Simulation summary

transition state for diffusion of F into the Al-terminated θ-CuAl2(001) surface, 1.4 F atoms/nm², between its most stable site up to 2.15 Å deep and that 2.15 to 5 Å deep | rev-vdW-DF2 | F vibrational frequency (lower of two transverse modes, frozen lattice) 216 1/cm | F vib. freq. (fixed host, higher of 2 modes ⊥ to path) 348 1/cm
subsurface interstitial F under the Al/Ru-terminated RuAl(110) surface, the most weakly bound atom of an adsorbed layer of 5.3 F atoms/nm² (4 per cell), with the others left on the surface, most stable site up to 2.15 Å deep | rev-vdW-DF2 | frozen-host frequency of the lowest-lying of the three vibrational modes of the fluorine atom 249 1/cm | second lowest of the three F normal-mode frequencies in a rigid host 359 1/cm | highest of the three F normal-mode frequencies in a rigid host 409 1/cm